Simulation summary

rhombohedral Rb₂K₂BeP₂ [R3m, rhombohedral] | DFT-PBEsol | formation energy per atom: -0.35 eV atom⁻¹
CuAl2-type Ta₂Ni | BEEF-vdW | formation energy per atom: -0.21 eV atom⁻¹
Ga4BP4Sb [R3m] | DFT (LDA) | formation energy per atom: -0.11 eV atom⁻¹
monoclinic ordered Cd₀.₅Hg₀.₂₅Zn₀.₂₅S₀.₇₅Se₀.₂₅ [Pm, monoclinic] | hybrid DFT (HSE06) | formation energy per atom: -0.67 eV atom⁻¹